{"compound": "IrAg2Zn5", "space_group": "C2/m, #12", "system": "Fe_Ir, 1 in every 4 substituted", "method": "DFT (r2SCAN)", "substitution energy E_sub [eV]": 1.13}
{"compound": "Sn4S5SeTe2", "space_group": "Pm, #6", "system": "Br_S (site 5 of 5), 1 in every 10 substituted", "method": "r2SCAN+D3(BJ)", "cell parameter a [Å]": 6.616, "unit cell dimension b [Å]": 3.826, "c [Å]": 12.46, "⟨dNN⟩ (dopant site, 3-fold coordination) [Å]": 2.914, "ΔV_atom/V_atom [%]": 2.472}
{"compound": "Nb5Mo4Cu", "space_group": "P4/mmm, #123", "system": "V_Mo (q = 0) (8-fold site), 40-site supercell", "method": "DFT (r2SCAN)", "mean density of states in a window of roughly ±0.4 eV centred on EF [states/eV per atom]": 0.821}
{"compound": "GaAl4As2Sb3", "space_group": "R3m, #160", "system": "Zn_Ga, 25% Zn-doped", "method": "DFT (LDA)", "remark": "doubtful", "net μ_spin per cell [μ_B]": 0.496, "maximum atom-resolved spin moment [μ_B]": 0.085}